Computed values

With ωB97X-D3(BJ), we obtain for the gas-phase oxidative addition Rh(CH2CHCH2)(CO)2 + PH3 → RhH(CH2CHCH2)(PH2)(CO)2 (remark: a species has a lower, rearranged form) a P-H distance (broken bond, in the product) of 2.55 Å, a P-H Mayer bond order (broken bond, in the product) of 0.08, a Rh-P distance (new bond in the product) of 2.38 Å, a Rh-P Mayer bond order (new bond in the product) of 0.89, a Rh-H distance (new bond in the product) of 1.57 Å and a Rh-H Mayer bond order (new bond in the product) of 0.80.

With ωB97X-D3(BJ), we obtain for an intermediate of the gas-phase oxidative addition RhCp + PH3 → RhH(PH2)Cp (spin triplet, original bonds retained alongside the new ones) a P-H distance (bond that the reaction breaks) of 1.62 Å, a P-H Mayer bond order (bond that the reaction breaks) of 0.60, a Rh-P distance (bond that the reaction forms) of 2.27 Å, a Rh-P Mayer bond order (bond that the reaction forms) of 0.79, a Rh-H distance (bond that the reaction forms) of 1.70 Å and a Rh-H Mayer bond order (bond that the reaction forms) of 0.39.